Simulation summary

crystal & space group & case & theory & remark & result & experiment \\
\hline
BaPdAgBi2 & P4/nmm & - & PET-MAD-S 1.6 (machine-learned potential) & - & highest zone-center phonon frequency of the computed cell 146.1 cm-1 & - \\
TaTiSi2 & Pmc21 & 2 + 2 superlattice & WC & - & electronic density of states near the Fermi level (within about 0.4 eV) 0.515 states/eV per atom & - \\
trititanium aluminide (Ti$_{3}$Al) & #59 & - & rMS-RPBEl & doubtful: it includes the strain energy of another functional's geometry & enthalpy of formation -0.3 eV/atom & Ti3Al (P63/mmc): formation enthalpy = -23.5 kcal/mol (298 K) \\
ordered Na$_{0.5}$Li$_{0.5}$ScS$_{2}$ & #156 & 1 + 1 superlattice & vdW-DF2 & - & atomic volume 20 Å³/atom & - \\
Ti$_{2}$Ta$_{2}$Ru$_{2}$Co$_{3}$Ni$_{3}$ & #160 & 1 + 1 superlattice & BEEF-vdW & - & electronic density of states near the Fermi level (within about 0.4 eV) 1.351 states/eV per atom & - \\
ordered TiPdSi$_{0.5}$Ge$_{0.5}$ & #26 & 4 + 4 superlattice & PBEsol & - & enthalpy of formation -0.9 eV/atom & - \\
Mo$_{2}$RhNi & #59 & - & OFR2 & - & reflectance at 589 nm 62.49 %; index of refraction at 589 nm 4.465; absorption index k at 589 nm 4.213; index of refraction at 193 nm 0.943; absorption index k at 193 nm 2.721 & - \\
Mg4NiPdAl2 & P-3m1 & 2 + 2 superlattice & EAM (force field) & - & atomic volume 20 Å³/atom & - \\